(10-10) trigonal Ti5Co7 surface (P-3m1), 8.2 Å slab by r²SCAN (remark: doubtful) => magnetic moment 0.44 μB/atom
Pb4CdSTe4 (C2/m), neutral Te vacancy (next to 3 Cd and 3 Pb), 30-atom cell by revPBE0 => theoretical gap between filled and empty levels 0.827 eV
(100) tetragonal CdZn2SSe2 surface (I-4m2), 6.0 Å slab by HSE06 => electron affinity 3.58 eV
(110) tetragonal ordered Ta0.25Nb0.75Ru surface (P4/mmm), 8.6 Å slab by HSE06 => density of states within about 0.2 eV of the Fermi level 0.656 states/eV per atom
(110) orthorhombic Fe2CoNi surface (Pmmm), 4.0 Å slab by EAM (force field) => surface energy 1.65 J/m2
Ag8Zn2Ga, (001)-oriented film, slab thickness of about 12 Å, indexed in the ordered cell, Ag atoms nearest the surface replaced with Mg by PBEsol => density of states within about 0.2 eV of the Fermi level 0.302 states/eV per atom
Ba2Ag2Se3 (P-1), Ni substituting for Ag (site 2 of 2), 1 in 8 by r²SCAN => net spin moment of the cell 1 μB, largest spin moment on one atom 0.946 μB
scheelite-type YVO4 (I41/a), H-for-O substitution, 6.25% H-doped by r2SCAN+D3(BJ)-ATM => theoretical gap between filled and empty levels 0.683 eV